DFT (r2SCAN) predicts that Pr2CrO6 (praseodymium chromium oxide) in #15 has a ΔH_f of -2.96 eV atom⁻¹.

DFT (r2SCAN) predicts that Ca2RuO4 (calcium ruthenium oxide) in #139 has a Weiss temperature of 280 K.

DFT (r2SCAN) gives Sc2CoCu intermetallic in #123 an EFG tensor eigenvalue V_zz for Sc of 0.20 ×10²¹ V/m², an electric field gradient asymmetry η at the scandium nucleus of 0.00, a magnitude of the Sc quadrupole coupling constant of 1.04 MHz, a highest NQR transition frequency for Sc of 0.224 MHz, an EFG tensor eigenvalue V_zz for Co of 0.72 ×10²¹ V/m² and an electric field gradient asymmetry η at the cobalt nucleus of 0.00.

DFT (r2SCAN) gives ScRh4Zn8 in I4/mmm a Sc 3d PDOS per atom integrated over occupied states of 1.9, an occupied Sc 3d band centre relative to E_F of -2.20 eV, a Rh 4d PDOS per atom integrated over occupied states of 8.8, an occupied Rh 4d band centre relative to E_F of -2.51 eV, a Zn 3d PDOS per atom integrated over occupied states of 10 and an occupied Zn 3d band centre relative to E_F of -7.38 eV.

DFT (r2SCAN) predicts that Ba4Au intermetallic in #8 has a distance between the nearest barium and gold atoms of 3.40 Å.

r2SCAN+rVV10 gives C10H11NO8Zn in #4 an intralayer electron effective mass of 1.6 m₀, an electron effective mass for density of states calculations of 5.9 m₀, an electron effective density of states (Nc) at 300 K of 3.6e+20 per cm³, an energy offset of the second conduction band from the first of 0.00 eV, an effective mass of a hole (m*_h) of 4.7 m₀ and an in-plane hole effective mass m*_h,∥ of 3.4 m₀.

DFT (r2SCAN) predicts that ScAgSn2 intermetallic in #123 (remark: metallic, and in good metals electrons carry most of the heat) has a K/μ of 3.79, a longitudinal wave velocity of 3.70 km s⁻¹, a transverse speed of sound of 1.63 km s⁻¹, a Debye sound velocity v_D of 1.84 km s⁻¹, a Debye temperature T_D of 197 K and an amorphous limit of the lattice thermal conductivity of 0.50 W/m-K.

DFT (r2SCAN) gives NbPdGa2 intermetallic in #123 a magnitude of the Pd quadrupole coupling constant of 82.2 MHz, a highest NQR transition frequency for Pd of 24.6 MHz, an EFG tensor eigenvalue V_zz for Ga of -3.67 ×10²¹ V/m², an electric field gradient asymmetry η at the gallium nucleus of 0.00, a magnitude of the Ga quadrupole coupling constant of 15.2 MHz and a highest NQR transition frequency for Ga of 7.58 MHz.

DFT (r2SCAN) predicts that Ba2Ir3CuSb4 (barium iridium copper antimonide) in #115 has an electronic density of states N(E_F) with SO coupling of 0.52 per eV per atom.

DFT (r2SCAN) gives Pd7GeSb2 in #139 a partial DOS of Pd 4d states at E_F per eV and Pd atom of 0.14, a partial DOS of Ge 4s states at E_F per eV and Ge atom of 0.026, a partial DOS of Ge 4p states at E_F per eV and Ge atom of 0.31, a partial DOS of Sb 5s states at E_F per eV and Sb atom of 0.021 and a partial DOS of Sb 5p states at E_F per eV and Sb atom of 0.32.

DFT (r2SCAN) gives La2Pd5Ga5 intermetallic in #47 a distance between the nearest palladium and gallium atoms of 2.61 Å and a distance between the nearest lanthanum and palladium atoms of 2.96 Å.

r2SCAN+U gives CuMoF6 (copper molybdenum fluoride) in #139 a ΔH_f of -2.36 eV atom⁻¹.

r2SCAN+rVV10 gives CsAuI6 in P-1 an EFG tensor eigenvalue V_zz for Cs of -5.05 ×10²¹ V/m², an electric field gradient asymmetry η at the cesium nucleus of 0.48, a magnitude of the Cs quadrupole coupling constant of 0.418 MHz and a highest NQR transition frequency for Cs of 0.087 MHz.

DFT (r2SCAN) predicts that Ba8Sr2Mg intermetallic in #12 has a volume dependence of the magnetic moment, ∂ln m/∂ln V of 0.15 and a bulk modulus (K) of 9.4 GPa.

DFT (r2SCAN) gives Ba3PaTi2O9 in P-3m1 a partial DOS of Ba 5d states at E_F per eV and Ba atom of 0.034, a partial DOS of Pa 6d states at E_F per eV and Pa atom of 0.091, a partial DOS of Pa 5f states at E_F per eV and Pa atom of 0.26, a partial DOS of Ti 3d states at E_F per eV and Ti atom of 1.44 and a partial DOS of O 2p states at E_F per eV and O atom of 0.019.

DFT (r2SCAN) predicts that Mg2CuAu4In intermetallic in #166 has a single-crystal elastic constant C11 of 169 GPa, a single-crystal elastic constant C12 of 87.9 GPa, a single-crystal elastic constant C13 of 74.3 GPa, a single-crystal elastic constant C33 of 156 GPa, a single-crystal elastic constant C44 of 17.3 GPa and a single-crystal elastic constant C14 of -24.1 GPa.